Within r2SCAN, ScPdZn$_{4}$ (F$\bar{4}$3m) is found to have a states at the Fermi level per eV per atom of its element (Sc 3d) of 1.66, a states at the Fermi level per eV per atom of its element (Pd 4d) of 0.52 and a states at the Fermi level per eV per atom of its element (Zn 3d) of 0.019.

Within r2SCAN, DyReB$_{4}$ (Pbam) is found to have a states at the Fermi level per eV per atom of its element (Dy 5d) of 0.25, a states at the Fermi level per eV per atom of its element (Re 5d) of 0.88 and a states at the Fermi level per eV per atom of its element (B 2p) of 0.083.

Within r2SCAN, La2Co15Al2 (R-3m) is found to have a states at the Fermi level per eV per atom of its element (La 5d) of 0.37, a states at the Fermi level per eV per atom of its element (La 4f) of 0.078, a states at the Fermi level per eV per atom of its element (Co 3d) of 0.63 and a states at the Fermi level per eV per atom of its element (Al 3p) of 0.26.

SrRh5P3 (Cmcm) was studied in r2SCAN, where its states at the Fermi level per eV per atom of its element (Sr 4d) equals 0.12, its states at the Fermi level per eV per atom of its element (Rh 4d) equals 0.39 and its states at the Fermi level per eV per atom of its element (P 3p) equals 0.18.